DFT results

According to DFT-HSE06, Th3P4-type N4Ti3 (space group I-43d) has a formation energy of -1.36 eV/atom.

At the r2SCAN+U level, NiO24Ti11 (space group C222) shows a bulk modulus of 192 GPa.